Relaxed structures from a DFT study of the gas-phase oxidative addition Ir(acac)(cod) + CH4 → IrH(acac)(CH3)(cod); acac: acetylacetonate, cod: 1,5-cyclooctadiene

They can include metastable forms and fragments. Learned potentials proposed many of the starting structures.

A free molecule (14 C, 23 H, 1 Ir and 2 O atoms, singlet), relaxed in ωB97X-D3(BJ):
40
pbc="F F F"
Ir -0.229 0.442 0.576
C 0.802 2.14 1.173
H 0.149 3.01 1.362
H 1.516 2.424 0.381
H 1.377 1.948 2.094
C 3.063 -1.811 2.341
H 3.166 -1.176 3.235
H 2.48 -2.697 2.635
H 4.058 -2.123 1.999
C 2.301 -1.044 1.285
O 1.126 -0.709 1.637
C 2.92 -0.777 0.055
H 3.943 -1.132 -0.071
C 2.333 -0.11 -1.039
C 3.145 0.075 -2.303
H 2.585 -0.339 -3.155
H 3.271 1.153 -2.487
H 4.133 -0.401 -2.246
O 1.163 0.365 -1.089
C -2.074 1.489 0.329
H -2.055 2.383 0.958
C -1.314 1.547 -0.86
H -0.77 2.477 -1.054
C -1.577 0.71 -2.099
H -0.683 0.79 -2.732
H -2.413 1.148 -2.673
C -1.848 -0.779 -1.804
H -2.926 -0.961 -1.677
H -1.547 -1.375 -2.678
C -1.107 -1.3 -0.58
H -0.243 -1.944 -0.77
C -1.639 -1.309 0.7
H -1.174 -1.974 1.435
C -3.01 -0.78 1.072
H -3.788 -1.503 0.767
H -3.053 -0.723 2.17
C -3.315 0.611 0.487
H -3.816 0.523 -0.489
H -4.031 1.128 1.144
H -0.917 0.602 1.97
